Computed values

Task: estimate the GGA-PBE result for trigonal PbSi2CGe2 (P3m1) (keeping the SnSi2CGe2 lattice).
Answer: average nearest-neighbor distance 2.226 Å and mean Pb-site bond distance (CN = 4) 2.650 Å

Task: estimate the GGA-PBEsol result for a sheet of Ba3SnO4 (+2% uniaxial strain along a shortest lattice vector, other dimensions held).
Answer: average nearest-neighbor distance 2.321 Å, thickness excluding van der Waals radii 2.192 Å, shortest bond length from Sn to its first coordination sphere 2.134 Å and longest Sn–X distance (X = first-shell neighbor) 2.134 Å